Simulation summary

Crystal; Space group; Theory; Result
orthorhombic Zr₆O₁₁; No. 25; r2SCAN; theoretical band gap 0.68 eV
monoclinic Sb₂TeSe₂; No. 14; HSE06; "theoretical least direct gap 1.33 eV; theoretical band gap with spin-orbit coupling 1.15 eV"
orthorhombic YSi; No. 63; r²SCAN+rVV10; bulk modulus 88 GPa
monoclinic Si₁₅BC₁₆; No. 8; r²SCANh; theoretical band gap 3.05 eV